Calculated properties

compound	symmetry	system	experiment	theory	remark	calculated E_gap [eV]
Cr1 O6 Pb2 Re1	Fm-3m	-	-	vdW-DF2	doubtful	0.0
B4SbAsP2	Pm	-	-	GLLB-SC	-	0.5
Cr1 Pd1 Se4	P2/m	magnetic ordering: ferromagnetic	-	HSE06 hybrid DFT	-	0.0
C28H12F4N4O2S2	P-1	at 3 GPa	-	HSE06+D3	-	0.8
magnesium carbodiimide (MgCN2)	R-3m	-0.5% biaxial strain parallel to (11-20)	-	HSE06 hybrid DFT	-	5.2
chalcopyrite copper gallium ditelluride	I-42d	-	band gap 1.18 eV (chalcopyrite)	B1WC	-	1.2
In1 N4 Sc3	R3m	-	-	DFT (PBEsol)	-	1.8
HfTiS2Se2	Cm	-	-	HSE06 hybrid DFT	-	0.7
Zr2MnZn	P4/mmm	at 7.5 GPa	-	N12-SX	-	0.0
S2 Se2 V5	C2/m	+3.6% biaxial strain parallel to (001)	-	HSE06 hybrid DFT	-	0.0
Ac1 La1 Se1 Te3 Tl2	P1	-	-	HSE06 hybrid DFT	-	1.8
Pb4 Se7 Te1 Zn4	P3m1	lattice parameters set to Cd4Zn4Se7Te values	-	r2SCAN0	-	1.4